Computed values

Compound & Space group & Method & Remark & Net magnetic moment [μB per atom] \\
\hline
Sr$_4$Ca$_9$Cd$_4$O$_{17}$ & No. 123 & r2SCAN meta-GGA & - & 0.00 \\
ordered V$_2$W$_{0.5}$Mo$_{1.5}$O$_{11}$ & No. 9 & r2SCAN meta-GGA & - & 0.00 \\
K$_4$Sc$_{14}$Se$_{21}$ & No. 12 & DFT-LDA & - & 0.00 \\
ordered Cd$_{0.5}$Zn$_{0.5}$S & No. 155 & r2SCAN+rVV10 & - & 0.00 \\
Sc4Mg2HfTaAs8 & Cmmm & r2SCAN meta-GGA & - & 0.00 \\
PbThO$_4$ & No. 4 & HSE06+D3 & - & 0.00 \\
Sr2LaTe3 & I4/mmm & r2SCAN meta-GGA & - & 0.00 \\
PtAuGaSi & No. 31 & r2SCAN meta-GGA & - & 0.00 \\
Lu$_3$ScO$_6$ & No. 148 & HSE06 hybrid DFT & - & 0.00 \\
Ca$_4$O$_2$(CO$_4$) & No. 147 & r2SCAN meta-GGA & - & 0.00 \\
VNi$_{12}$CuZn$_2$ & No. 123 & r2SCAN meta-GGA & - & 0.27 \\
BaGe & Cmcm & r2SCAN+rVV10 & - & 0.00 \\
ordered AlAs$_{0.5}$P$_{0.5}$ & No. 115 & r2SCAN meta-GGA & - & 0.00 \\
SmWN$_3$ & No. 33 & HSE06 hybrid DFT & 4f moments left out & 0.00 \\
Ni$_5$Si$_3$ & No. 15 & r2SCAN meta-GGA & - & 0.00 \\
CuW$_8$N$_{12}$ & No. 149 & r2SCAN meta-GGA & the magnetic order is undecided & 0.05 \\
Li$_4$CaW$_3$O$_{12}$ & No. 13 & GGA-PBEsol & - & 0.00 \\
TlCu$_3$S$_2$ & No. 12 & r2SCAN+rVV10 & - & 0.00 \\
Ga$_4$Ge$_3$O$_{12}$ & No. 10 & HSE06 hybrid DFT & - & 0.00 \\
BaGaC$_3$ & No. 191 & r2SCAN+rVV10 & - & 0.00 \\
ordered W$_{0.5}$Mo$_{0.5}$O$_3$ & No. 14 & r2SCAN+U+rVV10 & - & 0.00 \\
Chevrel-phase Li$_2$Mo$_3$S$_4$ & - & r2SCAN meta-GGA & - & 0.00 \\
Ta$_{19}$O$_{20}$ & No. 65 & r2SCAN meta-GGA & - & 0.00 \\
V$_{16}$AlSi$_{14}$As$_{17}$ & No. 35 & r2SCAN meta-GGA & - & 0.00 \\